DFT results

Crystal & System & Functional & Remark & Result \\
\hline
3C-SiC & La atom occupying a Si lattice site (LaSi), zero net charge, N↑ − N↓ = 1 & PBEsol & from a small supercell, whose images affect the defect strongly & nearest-neighbor La–C distance 2.25 Å; lanthanum–carbon separation for the 2nd through 4th closest neighboring carbon atoms 2.28 Å \\
cubic diamond (C) & La substitutional (LaC), in the q = +1 charge state & HSE06 & from a small supercell, whose images affect the defect strongly & nearest-neighbor La–C distance 1.87 Å; bond-stretching force constant k between La and its nearest C neighbor 27.8 eV/Å²; lanthanum–carbon separation for the 2nd through 4th closest neighboring carbon atoms 2.02 Å; La–C stretching force constant for the 2nd to 4th nearest C atoms 23.3 eV/Å² \\